Computed values

When InGa3VSb5 (space group R3m, #160) is calculated with DFT-r2SCAN, the magnetization M is 0.21 μB per atom.

We ran r2SCAN+D3(BJ) on ordered VS1.5Se0.5 (space group Pm, #6) and found that its magnetization M is 0.33 μB per atom.